Q: What does PET-OMAD-S (machine-learned potential) give for In4Li5 (P-3m1)?
A: The formation energy per atom is -0.33 eV per atom.

Task: estimate the PBEsol result for In5AlAs2P4 (Pmm2).
Answer: formation energy per atom -0.25 eV per atom

Task: estimate the PBEsol result for BiGaNiIr (Pmn21).
Answer: formation energy per atom -0.08 eV per atom

Q: What does RPBE give for AlCo8Ta3 (C2/m) (remark: doubtful: it includes the strain energy of another functional's geometry)?
A: The formation energy per atom is -0.25 eV per atom.

Task: estimate the PBEsol result for Al2GaScLu4O12 (R3).
Answer: formation energy per atom -3.15 eV per atom

Task: estimate the r2SCAN result for MoNbN2 (P-6m2).
Answer: formation energy per atom -0.84 eV per atom

Q: What does PBEsol give for Li2S3 (Cmc21)?
A: The formation energy per atom is -0.74 eV per atom.

Measurements on CsCl (Pm-3m) find a formation enthalpy of -443.04 kJ/mol (298 K).
Q: What does PBE give for rocksalt CsCl (remark: doubtful: it includes the strain energy of another functional's geometry)?
A: The formation energy per atom is -2.01 eV per atom.

Task: estimate the LDA result for SnSSe (P21/m) (remark: doubtful: it includes the strain energy of another functional's geometry).
Answer: formation energy per atom -0.44 eV per atom

Q: What does PBE give for Mo2WGe4Si2 (C2/m) (remark: doubtful: it includes the strain energy of another functional's geometry)?
A: The formation energy per atom is -0.17 eV per atom.

Task: estimate the MACE-MPA-0 (machine-learned potential) result for RhCoAl2 (P4/mmm).
Answer: formation energy per atom -0.84 eV per atom

Task: estimate the PBEsol result for TaZrN2 (C2/m).
Answer: formation energy per atom -1.59 eV per atom